N-type carriers in uranyl selenite (UO2(SeO3)) (space group P2_1/m) was studied in r²SCAN with spin–orbit coupling (remark: The electrons are so heavy that they may hop rather than move in bands, which the calculation assumes), where its Seebeck coefficient at 600 K (doping 1e+18 per cm³) equals -851 μV/K, its Seebeck coefficient at 600 K (doping 1e+19 per cm³) equals -652 μV/K, its Seebeck coefficient at 600 K (doping 1e+20 per cm³) equals -454 μV/K and its Seebeck coefficient at 600 K (doping 1e+21 per cm³) equals -253 μV/K.
N-type carriers in K3(B12H12)I (space group R-3m) was studied in HSE06 with spin–orbit coupling, where its Seebeck coefficient at 600 K (doping 1e+18 per cm³) equals -475 μV/K, its Seebeck coefficient at 600 K (doping 1e+19 per cm³) equals -281 μV/K and its Seebeck coefficient at 600 K (doping 1e+20 per cm³) equals -112 μV/K.
Hole transport in tantalum dioxide (TaO2) (space group Pbca) was studied in r²SCAN with spin–orbit coupling (remark: The undoped crystal's own electrons and holes change the coefficient by 10 μV/K or more up to 10²¹ per cm³ at 300 K, up to 10²¹ at 600 K and up to 10²¹ at 900 K, and the second set's often at heavier doping and lower temperature too. Those values, of which some even have their sign reversed, hang on the overlap, and on giving electrons and holes the same relaxation time. r2SCAN can close a real gap. HSE06 gives these bands a gap of 0.45 eV), where its Seebeck coefficient at 600 K (doping 1e+18 per cm³) equals -38 μV/K, its Seebeck coefficient at 600 K (doping 1e+19 per cm³) equals -36 μV/K, its Seebeck coefficient at 600 K (doping 1e+20 per cm³) equals -11 μV/K and its Seebeck coefficient at 600 K (doping 1e+21 per cm³) equals 133 μV/K.
Within r²SCAN with spin–orbit coupling, n-type carriers in marcasite iron ditelluride (space group Pnnm) (remark: The undoped crystal's own electrons and holes change the coefficient by 10 μV/K or more up to 10¹⁹ per cm³ at 600 K and up to 10²⁰ at 900 K, and the second set's often at heavier doping and lower temperature too. Those values, of which some even have their sign reversed, hang on the gap, and on giving electrons and holes the same relaxation time. r2SCAN usually makes a gap too narrow) is found to have a Seebeck coefficient at 600 K (doping 1e+18 per cm³) of 83 μV/K, a Seebeck coefficient at 600 K (doping 1e+19 per cm³) of -416 μV/K, a Seebeck coefficient at 600 K (doping 1e+20 per cm³) of -361 μV/K and a Seebeck coefficient at 600 K (doping 1e+21 per cm³) of -198 μV/K.
Electrons in Rb2H7P3O9 (space group P-1) was studied in HSE06 with spin–orbit coupling, where its Seebeck coefficient at 600 K (doping 1e+18 per cm³) equals -658 μV/K, its Seebeck coefficient at 600 K (doping 1e+19 per cm³) equals -460 μV/K, its Seebeck coefficient at 600 K (doping 1e+20 per cm³) equals -264 μV/K and its Seebeck coefficient at 600 K (doping 1e+21 per cm³) equals -74 μV/K.
Hole transport in Li2Ta4O11 (space group R-3c) was studied in r²SCAN with spin–orbit coupling, where its Seebeck coefficient at 600 K (doping 1e+18 per cm³) equals 746 μV/K, its Seebeck coefficient at 600 K (doping 1e+19 per cm³) equals 549 μV/K, its Seebeck coefficient at 600 K (doping 1e+20 per cm³) equals 354 μV/K and its Seebeck coefficient at 600 K (doping 1e+21 per cm³) equals 184 μV/K.
Hole transport in NaInSi2O6 clinopyroxene was studied in HSE06 with spin–orbit coupling, where its Seebeck coefficient at 600 K (doping 1e+18 per cm³) equals 758 μV/K, its Seebeck coefficient at 600 K (doping 1e+19 per cm³) equals 559 μV/K, its Seebeck coefficient at 600 K (doping 1e+20 per cm³) equals 362 μV/K and its Seebeck coefficient at 600 K (doping 1e+21 per cm³) equals 168 μV/K.
Hole transport in Cu3VTe2Se2 (space group Cmm2) was studied in r²SCAN with spin–orbit coupling (remark: The undoped crystal's own electrons and holes change the coefficient by 10 μV/K or more up to 10¹⁸ per cm³ at 600 K and up to 10¹⁹ at 900 K, and the second set's often at heavier doping and lower temperature too. Those values hang on the gap, and on giving electrons and holes the same relaxation time. r2SCAN usually makes a gap too narrow), where its Seebeck coefficient at 600 K (doping 1e+18 per cm³) equals 500 μV/K, its Seebeck coefficient at 600 K (doping 1e+19 per cm³) equals 331 μV/K, its Seebeck coefficient at 600 K (doping 1e+20 per cm³) equals 175 μV/K and its Seebeck coefficient at 600 K (doping 1e+21 per cm³) equals 90 μV/K.
Electrons in AgInSe2 (space group R-3m) was studied in HSE06 with spin–orbit coupling, where its Seebeck coefficient at 600 K (doping 1e+18 per cm³) equals 31 μV/K, its Seebeck coefficient at 600 K (doping 1e+19 per cm³) equals 2 μV/K and its Seebeck coefficient at 600 K (doping 1e+20 per cm³) equals -124 μV/K.
Within r²SCAN with spin–orbit coupling, hole transport in SrTa2O3(PO4)2 (space group R-3m) is found to have a Seebeck coefficient at 600 K (doping 1e+18 per cm³) of 791 μV/K, a Seebeck coefficient at 600 K (doping 1e+19 per cm³) of 593 μV/K, a Seebeck coefficient at 600 K (doping 1e+20 per cm³) of 394 μV/K and a Seebeck coefficient at 600 K (doping 1e+21 per cm³) of 193 μV/K.
N-type carriers in Ba6ZrO8 (space group Fm-3m) was studied in HSE06 with spin–orbit coupling, where its Seebeck coefficient at 600 K (doping 1e+18 per cm³) equals -600 μV/K, its Seebeck coefficient at 600 K (doping 1e+19 per cm³) equals -405 μV/K, its Seebeck coefficient at 600 K (doping 1e+20 per cm³) equals -233 μV/K and its Seebeck coefficient at 600 K (doping 1e+21 per cm³) equals -106 μV/K.
N-type carriers in 4H-silicon carbide was studied in HSE06 with spin–orbit coupling, where its Seebeck coefficient at 600 K (doping 1e+18 per cm³) equals -573 μV/K, its Seebeck coefficient at 600 K (doping 1e+19 per cm³) equals -377 μV/K, its Seebeck coefficient at 600 K (doping 1e+20 per cm³) equals -200 μV/K and its Seebeck coefficient at 600 K (doping 1e+21 per cm³) equals -83 μV/K.
N-type carriers in kaolinite Al2Si2O5(OH)4 was studied in HSE06 with spin–orbit coupling, where its Seebeck coefficient at 600 K (doping 1e+18 per cm³) equals -490 μV/K, its Seebeck coefficient at 600 K (doping 1e+19 per cm³) equals -294 μV/K and its Seebeck coefficient at 600 K (doping 1e+20 per cm³) equals -121 μV/K.
Within HSE06 with spin–orbit coupling, hole transport in tetragonal Rb2KScF6 (remark: The holes are so heavy that they may hop rather than move in bands, which the calculation assumes) is found to have a Seebeck coefficient at 600 K (doping 1e+18 per cm³) of 911 μV/K, a Seebeck coefficient at 600 K (doping 1e+19 per cm³) of 712 μV/K, a Seebeck coefficient at 600 K (doping 1e+20 per cm³) of 514 μV/K and a Seebeck coefficient at 600 K (doping 1e+21 per cm³) of 317 μV/K.
Within r²SCAN with spin–orbit coupling, hole transport in alpha-PbO2-type germanium dioxide (space group Pbcn) is found to have a Seebeck coefficient at 600 K (doping 1e+18 per cm³) of 833 μV/K, a Seebeck coefficient at 600 K (doping 1e+19 per cm³) of 635 μV/K, a Seebeck coefficient at 600 K (doping 1e+20 per cm³) of 438 μV/K and a Seebeck coefficient at 600 K (doping 1e+21 per cm³) of 254 μV/K.
Within HSE06 with spin–orbit coupling, electrons in BaTiV2O8 (space group P-3m1) is found to have a Seebeck coefficient at 600 K (doping 1e+18 per cm³) of -691 μV/K, a Seebeck coefficient at 600 K (doping 1e+19 per cm³) of -493 μV/K, a Seebeck coefficient at 600 K (doping 1e+20 per cm³) of -298 μV/K and a Seebeck coefficient at 600 K (doping 1e+21 per cm³) of -123 μV/K.
Within HSE06 with spin–orbit coupling, n-type carriers in Mg2AsN3 (space group Cmc2_1) is found to have a Seebeck coefficient at 600 K (doping 1e+18 per cm³) of -425 μV/K, a Seebeck coefficient at 600 K (doping 1e+19 per cm³) of -233 μV/K and a Seebeck coefficient at 600 K (doping 1e+20 per cm³) of -80 μV/K.
N-type carriers in brizziite (sodium antimonate) was studied in HSE06 with spin–orbit coupling, where its Seebeck coefficient at 600 K (doping 1e+18 per cm³) equals -470 μV/K, its Seebeck coefficient at 600 K (doping 1e+19 per cm³) equals -275 μV/K and its Seebeck coefficient at 600 K (doping 1e+20 per cm³) equals -108 μV/K.
Holes in NiAs-type MgTe (space group P63/mmc) was studied in r²SCAN with spin–orbit coupling (remark: The undoped crystal's own electrons and holes change the coefficient by 10 μV/K or more up to 10¹⁸ per cm³ at 900 K, and the second set's often at heavier doping and lower temperature too. Those values hang on the gap, and on giving electrons and holes the same relaxation time. r2SCAN usually makes a gap too narrow. HSE06 gives these bands a gap of 1.24 eV), where its Seebeck coefficient at 600 K (doping 1e+18 per cm³) equals 597 μV/K, its Seebeck coefficient at 600 K (doping 1e+19 per cm³) equals 400 μV/K, its Seebeck coefficient at 600 K (doping 1e+20 per cm³) equals 217 μV/K and its Seebeck coefficient at 600 K (doping 1e+21 per cm³) equals 80 μV/K.
Electrons in SrCa(O2)2 (space group C2) was studied in r²SCAN with spin–orbit coupling, where its Seebeck coefficient at 600 K (doping 1e+18 per cm³) equals -706 μV/K, its Seebeck coefficient at 600 K (doping 1e+19 per cm³) equals -508 μV/K, its Seebeck coefficient at 600 K (doping 1e+20 per cm³) equals -311 μV/K and its Seebeck coefficient at 600 K (doping 1e+21 per cm³) equals -129 μV/K.
Within r²SCAN with spin–orbit coupling, electrons in arsenopyrite-type RhP2 (space group P21/c) (remark: The undoped crystal's own electrons and holes change the coefficient by 10 μV/K or more up to 10¹⁹ per cm³ at 600 K and up to 10²⁰ at 900 K, and the second set's often at heavier doping and lower temperature too. Those values, of which some even have their sign reversed, hang on the gap, and on giving electrons and holes the same relaxation time. r2SCAN usually makes a gap too narrow. HSE06 gives these bands a gap of 0.81 eV) is found to have a Seebeck coefficient at 600 K (doping 1e+18 per cm³) of 261 μV/K, a Seebeck coefficient at 600 K (doping 1e+19 per cm³) of -328 μV/K, a Seebeck coefficient at 600 K (doping 1e+20 per cm³) of -303 μV/K and a Seebeck coefficient at 600 K (doping 1e+21 per cm³) of -146 μV/K.
Holes in LuAlO3 (space group Imma) was studied in r²SCAN with spin–orbit coupling, where its Seebeck coefficient at 600 K (doping 1e+18 per cm³) equals 768 μV/K, its Seebeck coefficient at 600 K (doping 1e+19 per cm³) equals 570 μV/K, its Seebeck coefficient at 600 K (doping 1e+20 per cm³) equals 372 μV/K and its Seebeck coefficient at 600 K (doping 1e+21 per cm³) equals 182 μV/K.
Holes in SnB2O3F2 (space group P31m) was studied in HSE06 with spin–orbit coupling, where its Seebeck coefficient at 600 K (doping 1e+18 per cm³) equals 746 μV/K, its Seebeck coefficient at 600 K (doping 1e+19 per cm³) equals 548 μV/K, its Seebeck coefficient at 600 K (doping 1e+20 per cm³) equals 352 μV/K and its Seebeck coefficient at 600 K (doping 1e+21 per cm³) equals 175 μV/K.
Within r²SCAN with spin–orbit coupling, n-type carriers in Mg3ZnTe4 (space group P-43m) is found to have a Seebeck coefficient at 600 K (doping 1e+18 per cm³) of -455 μV/K, a Seebeck coefficient at 600 K (doping 1e+19 per cm³) of -262 μV/K and a Seebeck coefficient at 600 K (doping 1e+20 per cm³) of -102 μV/K.